1. am-InGaZnO4, O atom (bonded to 2 In and 1 Ga; 2.88 Å from the defect) at an O vacancy holding one H (charge -1; as H on metal; the missing O was bonded to 3 In and 1 Ga; nearest metals In at 1.6 Å, In at 1.8 Å, In at 2.2 Å, Zn at 3.5 Å and Ga at 3.6 Å): DFT-r2SCAN (remark: not checked against measurements; a learned potential made the glass; metals trap two of the electrons, and in HSE06 such forms are almost never as stable as charge +1; without the cell's charged background, about 0.2 eV higher per unit of positive charge; with the core hole its sign may differ) initial-state O 1s core-level binding energy shift relative to the O average in the defect-free film -0.57 eV, initial-state ΔBE(O 1s) vs. the same atom without the defect 0.00 eV